Simulation summary

| Formula | Space group | System | Method | Remark | net magnetic moment μ [μB per atom] |
|---|---|---|---|---|---|
| Co2VSi | Fm-3m | on the lattice of Co2FeSi | DFT-r2SCAN | - | 0.75 |
| tetragonal Li2MnCoAs2 | P-4m2 | +1.2% biaxial strain in the (001) plane | DFT-PBE | doubtful | 0.25 |
| rhombohedral CoV2RuO6 | R3 | - | DFT (LDA) | - | 0.30 |
| monoclinic NbMo2CrN4 | P2/m | - | DFT-PBEsol | - | 0.04 |